rev-vdW-DF2 predicts that ScSi2 (Cmcm) has a calculated energy gap of 0.0 eV. DFT (r2SCAN) gives BaMgPH (P6_3mc, #186) a ΔEf of -0.9 eV/atom. PBEsol+DMFT gives TiVN (P4/mmm, #123) a largest local d moment surviving at long times in the paramagnet of 0.454 μB, a max. d-shell μ_inst of 1.965 μB and a ratio of the quasiparticle effective mass to the band mass of 1.446. DFT (r2SCAN) gives Y5ScWO12 (P1, #1) a highest phonon frequency at q = 0 for the cell used in the calculation of 808.6 cm^-1 and a ΔE_mix vs. R-3 Sc6WO12 and R-3 Y6WO12 of 5.223 meV/atom. hybrid DFT (HSE06) gives Sc6AlN7 (Immm, #71) (biaxial ε∥ = -1.6%, (001) plane) a lattice constant a of 3.077 Å, a lattice parameter b of 4.389 Å, a c of 22.05 Å, a calculated density of 4.404 g/cm³, a mean nearest-neighbor separation of 2.169 Å and a distance from nitrogen to the closest atom in its first coordination shell of 2.110 Å. HISS predicts that Sr2PtAu (P4/mmm) has a frequency of the lowest Γ-point optical mode (negative values denote imaginary frequencies) of 54.61 cm^-1. rev-vdW-DF2 predicts that Na2CaHfTe4 (P2/m, #10) (biaxial ε∥ = -1.6%, (001) plane) has a mean atomic volume of 29 Å3/atom. Stillinger-Weber (force field) predicts that Hg8S6TeSe (Pm, #6) has a mean atomic volume of 26 Å3/atom. PET-OMAD-S (machine-learned potential) gives ruthenium monoboride (RuB) (P-6m2, #187) (biaxial ε∥ = +3.6%, (11-20) plane) a mean atomic volume of 10 Å3/atom. DFT-PBEsol gives Pb3Ge2Se2Te3 (R3m) an effective mass of electrons of 0.13 m_e. PBEsol+SOC predicts that Sc3CoIn2 (P4/mmm, #123) (biaxial ε∥ = +1.2%, (110) plane) has a net magnetic moment μ of 0.1 μB per atom. DFT (LDA) predicts that MgHgS2 (P-4m2, #115) has a direction-averaged hole mass mh (harmonic mean) of 0.338 m_e. MS1 predicts that NiRh2Ga3 (P4/mmm) has a DOS near EF (about ±0.2 eV) of 0.421 states/eV per atom. DFT (r2SCAN) gives B2 MnPd (remark: not the ground state; doubtful) an average band velocity magnitude at EF of 5.457 10⁵ m/s. TM gives LaTiN2 (P4/mmm, #123) a ΔEf of -1.4 eV/atom. DFT-PBEsol predicts that HfSn2GeO8 (Immm, #71) has a compression modulus of 201 GPa.